Computed values

Sc11Pt4In9 in Cmmm, No. 65 / r²SCAN / formation energy from the elements: -0.87 eV/atom
Pd6BiSb in Pmma, No. 51 / r²SCAN / average volume per atom: 16.7 Å^3/atom